| Formula | Case | Functional | Remark | Result |
|---|---|---|---|---|
| CH3 adsorbed on the (100) facet of RuAl with Al as the terminating layer | - | r2SCAN+rVV10//rev-vdW-DF2 | the same calculation in rev-vdW-DF2 missed its lab check | adsorption energy (negative if bound) -2.12 eV; formation energy (against CH4(g) and H2(g)) 0.22 eV |
| W(NtBu)2(NMe2)2 adsorbed on amorphous SiO2 with 4.1 Si-CH3 per nm² | 0.34 intact molecules per nm² | RPBE-D3//r2SCAN+rVV10 | not checked against measurements; one small patch, and a learned potential made the glass | adsorption energy (negative if bound) -0.94 eV |
| N2O on the fluorinated (111) surface of bixbyite In2O3 carrying 10.1 F atoms per nm² | 0.56 intact molecules per nm² | rev-vdW-DF2//r2SCAN+rVV10 | not checked against measurements; one of several forms of this termination | adsorption energy (negative if bound) -0.37 eV |
| H2S on bare silicon(111), (2×2) with adatoms and rest atoms | 0.65 intact molecules per nm² | RPA+rSE@PBEsol//r2SCAN+rVV10 | this method missed its lab check; at best metastable, as a reacted form is lower in r2SCAN+rVV10 | adsorption energy (negative if bound) -0.32 eV |
| SiBr4 on fluorinated monoclinic HfO2(-111) with 18.3 F/nm² | 0.76 intact molecules per nm² | r2SCAN+rVV10 | not checked against measurements; the surface is metastable, as it has a lower form | adsorption energy (negative if bound) -0.52 eV |
| SiHCl3(ads) on β-Si3N4(0001), surface termination 6.0 OH/nm² + 6.0 NH/nm² | 0.67 intact molecules per nm² | rev-vdW-DF2//r2SCAN+rVV10 | not checked against measurements; the surface is metastable, as it has a lower form | adsorption energy (negative if bound) -0.35 eV |
| CoCp(CO)2 adsorbed on Ge(100)-(2×1), with one H on each dimer atom | 0.78 intact molecules per nm² | r2SCAN+rVV10 | not checked against measurements | adsorption energy (negative if bound) -0.46 eV |
| pyrrole adsorbed on diamond(100)-(2×1), with one H on each dimer atom | 0.99 intact molecules per nm² | r2SCAN+rVV10 | not checked against measurements | adsorption energy (negative if bound) -0.38 eV |
| Ir(CH2CHCH2)3 adsorbed on the Al/Ir termination of IrAl(110) | - | r2SCAN+rVV10//rev-vdW-DF2 | the same calculation in rev-vdW-DF2 missed its lab check | adsorption energy (negative if bound) -0.98 eV; formation energy (against Ir(s), CH4(g) and H2(g)) 10.85 eV |
| CH3OH adsorbed on Ru(0001) precovered with 1.9 (EtCp) per nm² | 1.59 nm² cell | r2SCAN+rVV10//rev-vdW-DF2 | the same calculation in rev-vdW-DF2 missed its lab check on clean surfaces | adsorption energy (negative if bound) -0.62 eV |
| CO2 adsorbed on Ir(111) precovered with 5.8 CO per nm² | 1.03 nm² cell | optB88-vdW//rev-vdW-DF2 | the same calculation in rev-vdW-DF2 missed its lab check on clean surfaces | adsorption energy (negative if bound) -0.30 eV; change in adsorption energy from the clean surface (positive if weaker) -0.07 eV |
| Al(OiPr)3 adsorbed on hydroxylated α-Al2O3(0001), with 15.3 bridging OH per nm² | coverage 0.73 per nm², intact | r2SCAN+rVV10 | not checked against measurements; counts from the monomer, though the vapour can be largely dimers | adsorption energy (negative if bound) -3.01 eV |
| SiH3Cl adsorbed on Mo(110) | - | RPBE//rev-vdW-DF2 | the same calculation in rev-vdW-DF2 missed its lab check; some starts fell apart, so it may be short-lived | adsorption energy (negative if bound) -1.82 eV; formation energy (against SiH4(g), HCl(g) and H2(g)) -2.50 eV |
| CFCOH/Rh(211) | - | optB88-vdW//rev-vdW-DF2 | the same calculation in rev-vdW-DF2 missed its lab check | adsorption energy (negative if bound) -4.58 eV; formation energy (against H2O(g), CH4(g), HF(g) and H2(g)) 2.48 eV |
| MoOCl4 on Si-terminated tetragonal MoSi2(112) with 19.4 preadsorbed Mo atoms per nm² | 1.24 nm² surface supercell | RPBE//rev-vdW-DF2 | the same calculation in rev-vdW-DF2 missed its lab check on clean surfaces; the surface itself rearranges; the layer rearranges into a lower form than its reference; an adsorbed state may be short-lived; it may split as it lands | adsorption energy (negative if bound) -5.84 eV |
| (CH3)2NNH2 bound to the (001) face of β-Mo2N terminated by both molybdenum and nitrogen | - | r2SCAN+rVV10//rev-vdW-DF2 | the same calculation in rev-vdW-DF2 missed its lab check | adsorption energy (negative if bound) -2.02 eV; formation energy (against CH4(g), NH3(g) and H2(g)) 1.73 eV |
| ZrBr4 adsorbed on Si-terminated ZrSi2(021) (axes c < a < b) | - | RPBE//rev-vdW-DF2 | the same calculation in rev-vdW-DF2 missed its lab check | adsorption energy (negative if bound) -0.05 eV; formation energy (against Zr(s), HBr(g) and H2(g)) -5.59 eV |
| GaMe3 adsorbed on a free monolayer of h-BN | 0.74 intact molecules per nm² | r2SCAN+rVV10 | not checked against measurements | adsorption energy (negative if bound) -0.53 eV |
| SiF3N(CH3)2 adsorbed on Si-terminated Mo3Si(110) | - | RPBE//rev-vdW-DF2 | the same calculation in rev-vdW-DF2 missed its lab check | adsorption energy (negative if bound) 0.38 eV; formation energy (against CH4(g), NH3(g), SiH4(g), HF(g) and H2(g)) -1.27 eV |
| H2O adsorbed on Si-terminated NbSi2(10-12) | - | rev-vdW-DF2 | this method missed its lab check | adsorption energy (negative if bound) -0.47 eV |
| adsorbed cyclo[CH(SiI3)CHCHCHCH] on the Si-terminated CoSi2(111) surface | - | RPBE//rev-vdW-DF2 | the same calculation in rev-vdW-DF2 missed its lab check | adsorption energy (negative if bound) 0.54 eV; formation energy (against HI(g), SiH4(g), CH4(g) and H2(g)) 5.41 eV |
| TaCl4 adsorbed on N-terminated ε-TaN(10-11) | - | rev-vdW-DF2 | this method missed its lab check | adsorption energy (negative if bound) -5.15 eV; formation energy (against Ta(s), HCl(g) and H2(g)) -7.41 eV |
| Sc(N(CH3)2)3 adsorbed on Al/Sc-terminated Al3Sc(111) | - | r2SCAN+rVV10//rev-vdW-DF2 | the same calculation in rev-vdW-DF2 missed its lab check | adsorption energy (negative if bound) -2.94 eV; formation energy (against Sc(s), CH4(g), NH3(g) and H2(g)) 2.57 eV |
| Ni(tmeda)Cl2 adsorbed on Al/Ni-terminated NiAl(110) | tmeda: tetramethylethylenediamine | rev-vdW-DF2 | this method missed its lab check | adsorption energy (negative if bound) -1.61 eV; formation energy (against Ni(s), CH4(g), NH3(g), HCl(g) and H2(g)) 3.49 eV |
| atomic Br adsorbed on bare W(110) | coverage 0.88 per nm² | rev-vdW-DF2 | the same calculation in r2SCAN+rVV10 missed its lab check | adsorption energy (negative if bound) -3.90 eV; adsorption energy (against half a free Br2 molecule) -2.66 eV |
| C2H6 adsorbed on OH-terminated 4H-SiC(0001), with one OH on each top Si atom | 1.02 intact molecules per nm² | r2SCAN+rVV10 | not checked against measurements; an idealized termination | adsorption energy (negative if bound) -0.21 eV |
| CH3Cl adsorbed on Si-terminated tetragonal WSi2(112) | - | r2SCAN+rVV10//rev-vdW-DF2 | the same calculation in rev-vdW-DF2 missed its lab check | adsorption energy (negative if bound) -0.41 eV; formation energy (against CH4(g), HCl(g) and H2(g)) 0.53 eV |
| Al(CH3CH(CH2)CH3)2(Me-amd) adsorbed on Al-terminated θ-CuAl2(001) | Me-amd: N,N'-dimethylacetamidinate | RPBE//rev-vdW-DF2 | the same calculation in rev-vdW-DF2 missed its lab check | adsorption energy (negative if bound) 0.12 eV; formation energy (against Al(s), CH4(g), NH3(g) and H2(g)) 10.95 eV |
| SiH3Cl adsorbed on Si/Ti-terminated Ti5Si3(0001) | - | optB88-vdW//rev-vdW-DF2 | the same calculation in rev-vdW-DF2 missed its lab check; the program warned about an electronic state | adsorption energy (negative if bound) -2.54 eV; formation energy (against SiH4(g), HCl(g) and H2(g)) -3.33 eV |
| SF6/O-terminated TiN(111), O filling the next N layer, one in three O bearing H | 1.08 intact molecules per nm² | r2SCAN+rVV10 in VASP | not checked against measurements; an idealized termination; at best metastable, as a reacted form is lower in r2SCAN+rVV10 | adsorption energy (negative if bound) -0.31 eV |
| clean In0.5Ga0.5As(110) with adsorbed H2S | 0.69 intact molecules per nm² | RPA+rSE@PBEsol//r2SCAN+rVV10 | this method missed its lab check; the alloy is an ordered stand-in | adsorption energy (negative if bound) -0.72 eV |
| O/GaN(0001) (top Ga atoms 3/4 NH2, 1/4 NH3) | θ = 0.95 nm⁻² | r2SCAN+rVV10 | not checked against measurements; the slab has an unscreened polarization field | adsorption energy (negative if bound) -2.83 eV; adsorption energy (against half a free O2 molecule) 0.00 eV |